Simulation summary

Q: What does SCAN give for antifluorite potassium telluride (shear strain of +1.8% between the [001] and [110] directions)?
A: The elastic strain energy is 0.339 meV per atom and the τ_shear is 0.124 GPa.

Q: What does PET-OMat-S (machine-learned potential) give for InGaO3 (R32) (+1% biaxial strain in the (0001) plane)?
A: The elastic strain energy is 2.282 meV per atom and the average in-plane stress (tensile positive) is 3.099 GPa.